[HSE06] rhombohedral Bi2Se3 [R-3m], Cu on Bi's site: distance from the Cu atom to its nearest neighbour, Se (charge -2) = 2.40 Å, displacement of the Cu atom from the lattice site (charge -2) = 1.11 Å